Computed values

1,3-CHD* → cyclo[CH2CHCHCHCHCH]* + H* on the Co(0001) surface, chd: 1,3-cyclohexadiene by rev-vdW-DF2 (remark: this method missed its lab check) -> barrier height from the adsorbed reactant to the transition state 0.12 eV, transition-state energy relative to the gas-phase reactant -1.64 eV
α-quartz silica (space group P3221, No. 154), Cu substituting for Si, total magnetization (μB): 4 for q = +1, 3 for q = 0 by HISS (remark: the same atoms are lower as another defect; a lower electronic state was found; such values missed their lab check) -> energy released on relaxing charge state +1 from the equilibrium geometry of charge state 0 to its own 1.55 eV, Huang–Rhys S of the final charge state +1 after a vertical transition at the geometry of charge state 0 50, effective vibrational energy ħΩ of the charge +1 state along the +1/0 configuration coordinate 26 meV, energy released on relaxing charge state 0 from the equilibrium geometry of charge state +1 to its own 1.02 eV, Huang–Rhys S of the final charge state 0 after a vertical transition at the geometry of charge state +1 30, effective vibrational energy ħΩ of the charge 0 state along the +1/0 configuration coordinate 25 meV
beryllium–chromium neutral-atom pair in isolation, lowest state found, V(r)/(Z_1Z_2e²/4πε_0r) by scalar-relativistic r2SCAN (remark: not checked against measurements) -> screening function χ at an internuclear separation of 0.7 Å 0.0427, screening function χ at an internuclear separation of 0.8 Å 0.0287, screening function χ at an internuclear separation of 0.9 Å 0.0194, screening function χ at an internuclear separation of 1 Å 0.0137, screening function χ at an internuclear separation of 1.1 Å 0.0103, screening function χ at an internuclear separation of 1.2 Å 0.00783
In2O3 with an amorphous structure, O vacancy (charge +1; the missing O was bonded to 3 In; nearest metals In at 2.0 Å, In at 2.1 Å, In at 2.5 Å, In at 3.4 Å and In at 3.7 Å) by HSE (remark: not checked against measurements; a learned potential made the glass) -> energy relative to the average of the states with one more and one fewer electron (positive means this form is never stable) 0.77 eV
aqueous conversion of [CoF(OH)(H2O)4]⁺ (octahedral, singlet) to [CoF(OH)(H2O)4]⁺ (octahedral, quintet) by r2SCAN-D4/SMD//B3LYP-D4 with no outer waters (remark: not checked against measurements) -> standard ΔG at 25 °C -5.5 kJ mol⁻¹
monoclinic (P21/c) Hf0.5Zr0.5O2 with Sr on 3.12% of the cation sites and compensating vacancies on 1.56% of the O sites, clamped to the polar phase's (111) plane at +2% biaxial strain, in its own lowest orientation, one quasi-random Zr16Hf15SrO63 cell by DFT-LDA (remark: not checked against measurements) -> short lattice constant of the pseudocubic cell 4.916 Å, intermediate axis length of the pseudocubic unit cell 5.075 Å, longest pseudocubic lattice constant 5.289 Å
first transition state in the aqueous cleavage of the B-O bond of B(OH)F-OSi(OH)3 (a cluster model of borosilicate glass) by HF with H3O⁺, 3 further explicit waters, etchant at 1 mol/L, its parts already together, associative path; at this point: B-F forms and H transfer by B3LYP-D4/C-PCM -> distance between the central B and the leaving O 1.368 Å, magnitude of the imaginary wavenumber 290 cm^-1, bond-forming B–F distance 1.999 Å, ∠(incoming group···central atom–leaving group) 100 °
monoclinic InGaZnO4 (IGZO) (space group P2/m, No. 10), O self-interstitial, ordered cation arrangement, net magnetization 0 μB (q = +2), 1 μB (q = +1) by HISS (remark: this method missed its lab check) -> ε(+2/+1) − E_v 0.95 eV, E_c − ε(+2/+1) 3.10 eV
monolayer GeSe in the SnS structure, at +2% strain along the zigzag axis with the other axis held, uniform polarization reversal at fixed lattice, at the transition state by r2SCAN+rVV10 (remark: not checked against measurements) -> shortest Ge–Se bond length for 5-coordinate Ge 2.47 Å, d_max(Ge–Se) for 5-coordinated Ge 3.43 Å
chromium–rhenium neutral-atom pair in isolation, lowest electronic state found, head-on collision, vs. center-of-mass energy by scalar-relativistic Hartree-Fock (remark: not checked against measurements) -> internuclear separation at closest approach for E = 300 eV 0.844 Å, internuclear separation at closest approach for E = 1000 eV 0.634 Å, internuclear separation at closest approach for E = 3000 eV 0.4568 Å
Si(100)-(2×1) with two H per dimer, one on each dimer atom, reaction EtOH → OEt* + H* (by O-H scission, opening one of the surface's Si-Si bonds; EtOH = ethanol), cell footprint 1.18 nm² by ωB97M-V//r2SCAN+rVV10 (remark: r2SCAN+rVV10 missed its lab check on barriers) -> reaction barrier from the adsorbed state 1.24 eV, transition-state energy relative to the separated reactants 0.86 eV
pristine Mo(110), reaction Hf(NMe2)4 → Hf(NMe2)3* + NMe2* (Hf(NMe2)4 = tetrakis(dimethylamido)hafnium) at a full inhibitor layer of pyridine (bound by pyridine → C5H4N* + ½ H2; 4.6 per nm²), supercell area 1.54 nm², p_gas = 10 Pa by transition-state theory on r2SCAN+rVV10 (remark: not checked against measurements; a higher saddle may lie on the way; with estimated vibrations) -> log10 of the net rate per site in s⁻¹ at 150 °C, ignoring competing reactions -42.0, log10 of the net rate per site in s⁻¹ at 250 °C, ignoring competing reactions -35.2, log10 of the net rate per site in s⁻¹ at 350 °C, ignoring competing reactions -30.5
SiF2(NH2)⁺ formation from gas-phase SiF3(NH2) (e⁻ + SiF3(NH2) → SiF2(NH2)⁺ + F + 2e⁻) by r2SCAN-D4//ωB97X-D3(BJ) (remark: not checked against measurements) -> reaction threshold energy from thermochemistry at 0 K 14.52 eV
amorphous HfO2 with 6.7 OH per nm², reaction Hf(NEtMe)4 → HfC12H32N4(H)* (in which the surface's O-H bond parts, with what it took from the surface in brackets; Hf(NEtMe)4 = tetrakis(ethylmethylamido)hafnium) at a full inhibitor layer of butanethiol (bound by BuSH + OH* → C4H9S* + H2O; 3.3 per nm²), 1.19 nm² cell, gas at 10 Pa by transition-state theory on r2SCAN+rVV10 (remark: not checked against measurements; from a constrained structure, not a true saddle; one patch of a glass that a learned potential made; the top may be a constrained point on the way into the layer; with estimated vibrations) -> Arrhenius activation energy of the surface reaction starting from the adsorbed state at 250 °C 0.48 eV, log10 A (s⁻¹), reaction from the adsorbed state, 250 °C 9.4, log10 of the first-order rate constant for reaction of the adsorbed species, in s⁻¹, at 250 °C 4.8, log10(k_rev/s⁻¹) at 250 °C 1.6, log10 of the gross forward rate per site in s⁻¹ at 250 °C, not corrected for the reverse reaction -4.5
bare Ru(0001) surface, surface Ru atom (bonded to 9 Ru, and to 2 O of the adsorbate; 0.1 Å above the adsorbate-free surface's top heavy atom; one of 2 alike) beside reacted O3 (split into 3 × O (on Ru)), adsorbed at an areal density of 0.99/nm² by r2SCAN ΔSCF on r2SCAN+rVV10 geometries (remark: other products may be lower) -> Ru 3d5/2 BE (vs. E_F, one-point calibration to experiment) 280.26 eV, Ru 3d5/2 binding energy shift relative to the substrate peak 0.27 eV, initial-state part of BE(Ru 3d5/2) − BE(substrate Ru 3d5/2) 0.36 eV, Ru 3d5/2 final-state shift vs. the substrate line -0.09 eV
Cu2O(100) with a bridging OH density of 5.6 nm⁻², as a model of the native oxide on Cu, reaction Ru(EtCp)2 → C14H17Ru* + H* (by C-H scission, and then H2O leaves to the gas; Ru(EtCp)2 = bis(ethylcyclopentadienyl)ruthenium) at a full inhibitor layer of bis(dimethylamino)dimethylsilane (bound by SiMe2(NMe2)2 + H* → SiC4H12N* + C2H7N; 1.4 per nm²), less one molecule per cell,, cell footprint 1.43 nm² by r2SCAN+rVV10 -> Bader charge of the reacting Cu atom at the transition state 0.55 e, Bader charge of the reacting O atom at the transition state -1.17 e, Bader charge of the reacting C atom at the transition state -0.44 e, Bader charge of the reacting H atom at the transition state 0.41 e
hydroxylated α-Al2O3(0001) slab carrying 15.3 bridging OH groups per square nanometer of surface, Ru atom (in C8H10O2Ru; bonded to 6 C, and to O of the surface) of the adsorbed product of the step Ru(dmbd)(CO)3 → Ru(dmbd)(CO)2* + CO (dmbd = 2,3-dimethylbutadiene), adsorbed at an areal density of 0.73/nm² by r2SCAN+rVV10 (remark: the product may have lower forms) -> minimum bond distance r_min(Ru–C) 1.88 Å, longest Ru-C bond distance 2.24 Å, d(Ru–O_surf) 2.33 Å, vertical offset Δz from the highest non-H atom of the pre-adsorption surface 2.4 Å
the reactant complex of the gas-phase protolysis Al(CH3)2Cl + HCOOH → Al(HCOO)(CH3)2 + HCl, singlet by PBE0-D3(BJ)//ωB97X-D3(BJ) (remark: not checked against measurements) -> H(298 K) − ΣH(free reactants, 298 K) -114.3 kJ mol⁻¹
gas-phase negative ion formation via e⁻ + TiCl3(NH3) → TiCl2(NH3)⁻ + Cl by B2GP-PLYP-D3(BJ)//ωB97X-D3(BJ) (remark: not checked against measurements; a ground state's spin is unsure) -> reaction threshold energy from thermochemistry at 0 K 4.07 eV
clean Al0.25Ga0.75N(10-10) surface, reaction NH3(g) → NH2* + H* (dissociative adsorption; NH2 goes to the Ga atom and H to the N atom) at two bonded surface atoms (bare Ga and bare N), cell cross-section 1.29 nm² parallel to the surface by transition-state theory on rev-vdW-DF2//r2SCAN+rVV10 (remark: r2SCAN+rVV10 missed its lab check on barriers; one random arrangement of the alloy; the adsorbed state is at another site) -> log₁₀ of the first-order rate constant for reaction from the adsorbed state, in s⁻¹, at 700 °C 7.8, log₁₀ of the first-order rate constant for reaction from the adsorbed state, in s⁻¹, at 900 °C 8.8, log₁₀ of the first-order rate constant for reaction from the adsorbed state, in s⁻¹, at 1100 °C 9.5
V_O near the a-ZrO2/a-SiO2 interface, 1.2 Å into the amorphous ZrO2 from interface 1, total charge +1, reaction: H in the O vacancy → the vacancy + H on a nearby anion by HISS (remark: one path at one site in one model; an end point may not be fully relaxed; more than one step, with one saddle converged; not checked against measurements) -> activation barrier in the forward direction 2.84 eV
initially bare Ir(111), after adsorbing 7.9 I per nm², reaction 1/2 I2(g) → I(surface), 0.76 nm² cell by r2SCAN+rVV10 (remark: this method missed its lab check) -> mean reaction energy between zero coverage and this coverage -1.50 eV, mean reaction energy between 5.2 nm⁻² and this coverage -0.24 eV
transition state 1 of the Si(OH)3-N(SiH3)2 + NH2O⁻ reaction in water (Si-N cleavage, silicon nitride cluster model), 3 further explicit waters, etchant at 1 mol/L, associative path; at this point: Si-O forms by ωB97M-V/SMD//B3LYP-D4 -> Si–N(leaving group) Wiberg bond index 0.69, IAO-derived charge of the silicon center 1.84 e, leaving N atom charge (IAO) -1.34 e, Wiberg bond order of the Si–O bond being formed 0.18
gaseous InCl3(NMe3), name: trichloro(trimethylamine)indium by binary-encounter-Bethe (BEB) theory on Hartree-Fock orbitals with an ωB97M-V threshold (remark: not checked against measurements) -> total electron impact ionisation cross-section at 100 eV 22.1 Å², total electron impact ionisation cross-section at 200 eV 17.7 Å², total electron impact ionisation cross-section at 500 eV 10.5 Å², total electron impact ionisation cross-section at 1000 eV 6.39 Å²
gas-phase reaction SiF2Cl2 → SiF2Cl + Cl by PBE0-D3(BJ) -> Si-L bond length in the reactant (L = leaving ligand, bound through Cl) 2.007 Å, total bond order to the leaving ligand (Wiberg-Mayer analysis) 0.95, relaxed force constant of the dissociating bond 332 N/m, net Bader charge on the leaving group in the reactant -0.74 e, vertical electronic dissociation energy (unrelaxed fragments) 476 kJ mol⁻¹
gas-phase electron-impact dissociative ionization GaH2(NiPr2) + e⁻ → NiPr2⁺ (rearranged) + GaH2 + 2e⁻ by ωB97M-V//ωB97X-D3(BJ) (remark: not checked against measurements) -> reaction threshold energy from thermochemistry at 0 K 8.45 eV
amorphous-phase HfSiO4, reaction Hf-O + NH3 → Hf-NH2 + H-O of one molecule with one Hf-O bond, at one 2.07 Å bond picked as typical, with the attacked Hf bonded to 6 O, and the leaving O to 1 Si and 2 Hf at angles of 100° and 141° to the bond, at the transition state by r2SCAN+rVV10 (remark: a learned potential made the glass; the attacked bond doesn't fully break) -> imaginary frequency ν‡ with the rest of the glass network frozen 424 cm^-1, r(Hf_attacked–O_leaving) 2.20 Å, Hf···N separation of the attacked centre and the guest molecule's N 2.14 Å, d(N_molecule–H_transferred) 1.64 Å, r(leaving O···transferred H) 1.07 Å
gas-phase reaction GeH3(SiH3) → GeH2 + SiH4 by ωB97M-V//PBE0-D3(BJ) (remark: not checked against measurements) -> reaction enthalpy change, ΔH_rxn (298 K) 154.7 kJ mol⁻¹, reaction free energy at 298 K and 1 bar 115 kJ mol⁻¹, reaction free energy at 500 K and 1 bar 88 kJ mol⁻¹, reaction free energy at 700 K and 1 bar 63 kJ mol⁻¹
body-centered cubic Mo0.833Re0.167 random alloy midway through 1/2[1-11] slip on the (110) plane, local composition same as the bulk alloy (unsegregated) by r²SCAN (remark: not checked against measurements) -> generalized stacking fault energy 1371 mJ/m²
gaseous Hf(NEt2)2, name: bis(diethylamido)hafnium by ωB97X-D3(BJ) -> charge on the Hf atom from Hirshfeld population analysis (HPA) 0.30 e, Hirshfeld charge on each diethylamido ligand -0.15 e
interstitial H near the interface of amorphous HfO2 on amorphous In3GaZn2O8, 0.6 Å into the amorphous HfO2 from interface 1, bonded to 1 O at charge +1, bonded to 2 Hf + 1 Zn at charge -1 by r²SCAN (remark: one site in one model; the same calculation in HSE06 missed its lab check) -> effective Hubbard correlation energy U of the defect at charge 0 -3.26 eV
amorphous ternary oxide containing gallium and zinc in a mole ratio of 2 to 1, Ga atom (neighbours O at 1.82, 1.87 and 1.89 Å; H at 1.57 Å; nearest metal Ga at 2.85 Å; 1.57 Å from the defect) at an O vacancy holding one H (charge +1; as H on metal; the missing O was bonded to 2 Ga and 1 Zn; nearest metals Ga at 1.8 Å, Zn at 2.0 Å, Ga at 2.5 Å, Zn at 3.1 Å and Ga at 3.3 Å) by r²SCAN (remark: not checked against measurements; a learned potential made the glass; without the cell's charged background, about 0.2 eV higher per unit of positive charge; with the core hole its sign may differ) -> initial-state chemical shift of the Ga 1s binding energy from its mean in the defect-free film 0.16 eV, initial-state gallium 1s core-electron binding energy minus that of the same atom without the defect 0.27 eV